TiCu3 (space group No. 194), (0001) face, thickness t = 8.3 Å / EAM (force field) / surface formation energy 1.54 J m⁻²
Sr4HgPb2 (space group No. 166), (10-11) face, thickness t = 9.6 Å / HSE12 (remark: doubtful: it includes the strain energy of another functional's geometry) / surface formation energy 0.76 J m⁻²
SnGe3Se3Te (space group No. 8), (0 1 0) face, thickness t = 4.1 Å / PET-OMat-S (machine-learned potential) / surface formation energy 0.17 J m⁻²
ordered Cd0.2Zn0.8Te (space group No. 82), (1 0 0) face, thickness t = 19.4 Å / PET-OMat-S (machine-learned potential) / surface formation energy 0.45 J m⁻²
hashemite (barium chromate), (1 0 0) face, thickness t = 13.5 Å / r2SCAN+rVV10+SOC (remark: doubtful: it includes the strain energy of another functional's geometry) / surface formation energy 0.67 J m⁻²
TiNbMnRu (space group P4mm), (110) surface, 6.4 Å film / PET-OMat-S (machine-learned potential) / surface formation energy 2.49 J m⁻²
AgIn2Te3I (space group No. 8), (0 1 0) face, thickness t = 4.4 Å / PBEsol / surface formation energy 0.26 J m⁻²
CoCu (space group No. 166), (11-20) face, thickness t = 3.7 Å / r2SCAN / surface formation energy 2.19 J m⁻²